First-principles data

- SnAg2LaSi (space group I4mm, tetragonal): r2SCAN (remark: metallic, and in good metals electrons carry most of the heat) bulk-to-shear modulus ratio 1.86, longitudinal sound velocity vL 4.37 km s⁻¹, shear sound velocity 2.45 km s⁻¹, average sound speed v_avg 2.72 km s⁻¹, Debye temperature 289 K, minimum phonon thermal conductivity 0.65 W/m·K